Simulation summary

formula, case, theory, remark, reacting H-Cl distance at the transition state [Å], reacting Mo-O distance at the transition state [Å], reacting O-H distance at the transition state (shortest of 3) [Å], reacting O-H distance at the transition state (longest of 3) [Å], reacting Mo-Cl distance at the transition state [Å]
amorphous SiO₂ surface bearing 4.1 OH groups per nm², "reaction O-H* + MoO2Cl2 → O-MoO2Cl* + HCl at a full inhibitor layer of pyridine (bound by pyridine → pyridine*; 2.1 per nm²), 1.45 nm² cell", r²SCAN+rVV10, one patch of a glass that a learned potential made; the slab has a lower form, 1.79, 2.02, 1.04, 1.41, 2.60